the reaction SiHCl2* → SiHCl* + Cl* on Mo(110) / harmonic transition-state theory on rev-vdW-DF2 (remark: this method missed its lab check on barriers; the saddle is mainly another motion than the bond's breaking) / log10 kf(200 °C) in s⁻¹: 12.3 / log10 kf(300 °C) in s⁻¹: 12.3 / log10 kf(400 °C) in s⁻¹: 12.3 / lg(k_rev/s⁻¹) at 300 °C, site-normalised, unit coverages: 2.5
RhH(PF3)4(a) → RhH(PF3)3(a) + PF3(a) on phosphorus-precovered rhodium (111) at 5.1 P nm⁻², lateral cell area: 1.57 nm² / harmonic transition-state theory on optB88-vdW//rev-vdW-DF2 (remark: the same calculation in rev-vdW-DF2 missed its lab check on clean surfaces' barriers) / log10 kf(200 °C) in s⁻¹: 4.4 / log10 kf(300 °C) in s⁻¹: 6.0 / log10 kf(400 °C) in s⁻¹: 7.1 / log10 of the reactive uptake coefficient per gas-surface collision at T = 300 °C: -5.5
the reaction AlFI* → AlI* + F* on Al/Ni-terminated NiAl(110) / harmonic transition-state theory on rev-vdW-DF2 (remark: this method missed its lab check on barriers) / log10 kf(200 °C) in s⁻¹: 5.1 / log10 kf(300 °C) in s⁻¹: 6.5 / log10 kf(400 °C) in s⁻¹: 7.4 / lg(k_rev/s⁻¹) at 300 °C, site-normalised, unit coverages: 12.4
dissociation of adsorbed CH3N into adsorbed CH3 and N on Co(0001) / harmonic transition-state theory on RPBE//rev-vdW-DF2 / log10 kf(200 °C) in s⁻¹: -3.9 / log10 kf(300 °C) in s⁻¹: -0.9 / log10 kf(400 °C) in s⁻¹: 1.2 / lg(k_rev/s⁻¹) at 300 °C, site-normalised, unit coverages: 1.9